## ReNb2ZrS8 (P3m1, #156), biaxially strained by -0.8% in the (0001) plane
rVV10 results
strain normal to the (0001) plane: 0.254 %

## Ga4HgP4Te (R3m, #160), biaxially strained by -1.2% in the (0001) plane
r²SCAN results
strain normal to the (0001) plane: 0.601 %

## Al2Y (P6/mmm, #191), biaxially strained by +2% in the (0001) plane
r²SCAN results
strain normal to the (0001) plane: -2.359 %

## NaScBi2O6 (R3), +1.5% biaxial strain in the (0001) plane
r²SCAN results
strain normal to the (0001) plane: -1.550 %

## MgCd7SSe7 (P3m1), -1% biaxial strain in the (0001) plane
HSE results
strain normal to the (0001) plane: 0.857 %

## TaAg3SSe3 (R3m, #160), biaxially strained by -2.25% in the (0001) plane
r²SCAN results
strain normal to the (0001) plane: 2.485 %

## SnMg4Se2Te3 (R3m, #160), biaxially strained by -2% in the (0001) plane
r²SCAN results
strain normal to the (0001) plane: 1.385 %

## Al3GaBP5 (R3m, #160), biaxially strained by +2% in the (0001) plane
r²SCAN results
strain normal to the (0001) plane: -0.878 %

## PtHf3Se8 (P-3m1, #164), biaxially strained by -0.8% in the (0001) plane
r2SCAN+D3(BJ) results
strain normal to the (0001) plane: 0.501 %

## InGaSTe (P-3m1), -1.5% biaxial strain in the (0001) plane
r2SCAN+D3(BJ) results
strain normal to the (0001) plane: 1.007 %

## Ni2Ga2Sn (P-3m1), -4.5% biaxial strain in the (0001) plane
r²SCAN results
strain normal to the (0001) plane: 4.461 %

## WSTe (R3m, #160), biaxially strained by +2% in the (0001) plane
r2SCAN+D3(BJ) results
strain normal to the (0001) plane: -1.036 %

## WSSe (P-3m1, #164), biaxially strained by -0.8% in the (0001) plane
r2SCAN+D3(BJ) results
strain normal to the (0001) plane: 0.316 %

## InVSbF6 (P3, #143), biaxially strained by -1% in the (0001) plane
r2SCAN+rVV10 results
strain normal to the (0001) plane: 2.718 %

## GaInBP3 (P3m1, #156), biaxially strained by +0.5% in the (0001) plane
HSE results
strain normal to the (0001) plane: -0.217 %

## Zn4MgS4Se (R3m, #160), biaxially strained by +1% in the (0001) plane
r²SCAN results
strain normal to the (0001) plane: -0.631 %

## Pb6CdSTe6 (R3m), +1.5% biaxial strain in the (0001) plane
HSE results
strain normal to the (0001) plane: -1.557 %

## ZrSe2 (R-3m, #166), biaxially strained by +1.5% in the (0001) plane
HSE06+D3 results
strain normal to the (0001) plane: -0.748 %

## SnPb2STe2 (P3m1, #156), biaxially strained by +0.8% in the (0001) plane
r²SCAN results
strain normal to the (0001) plane: -0.963 %

## beta-Be3N2, biaxially strained by -1.2% in the (0001) plane
HSE results
strain normal to the (0001) plane: 0.405 %

## SiGe (P-3m1), +0.75% biaxial strain in the (0001) plane
HSE results
strain normal to the (0001) plane: -0.205 %

## In2Bi2Se5 (P-3m1), -3% biaxial strain in the (0001) plane
r2SCAN+D3(BJ) results
strain normal to the (0001) plane: 3.797 %

## Zn3CdMgS5 (R3m, #160), biaxially strained by +1% in the (0001) plane
r²SCAN results
strain normal to the (0001) plane: -0.674 %

## ordered Mg0.5Zn0.5S (R3m, #160), biaxially strained by -1.5% in the (0001) plane
r²SCAN results
strain normal to the (0001) plane: 1.020 %

## ordered Sn0.125Si0.875 (R3, #146), biaxially strained by +4.5% in the (0001) plane
r²SCAN results
strain normal to the (0001) plane: -2.742 %

## layered hexagonal MoMgN2, biaxially strained by +2% in the (0001) plane
GGA-PBEsol results
strain normal to the (0001) plane: -0.652 %

## AlIn2P2As (P3m1, #156), biaxially strained by +0.5% in the (0001) plane
r²SCAN results
strain normal to the (0001) plane: -0.268 %

## epsilon-TaN (P-62m, #189), biaxially strained by +0.8% in the (0001) plane
r²SCAN results
strain normal to the (0001) plane: -0.355 %

## Zn5MgS4Se2 (P3m1, #156), biaxially strained by -2% in the (0001) plane
r²SCAN results
strain normal to the (0001) plane: 1.243 %

## Ga2Se2Te (R-3m, #166), biaxially strained by -0.5% in the (0001) plane
r2SCAN+rVV10 results
strain normal to the (0001) plane: 0.379 %

## CsRbTeF6 (P3), -1% biaxial strain in the (0001) plane
r²SCAN results
strain normal to the (0001) plane: 1.082 %

## Cr3N (P6_322, #182), biaxially strained by -4.5% in the (0001) plane
r²SCAN results
strain normal to the (0001) plane: 4.535 %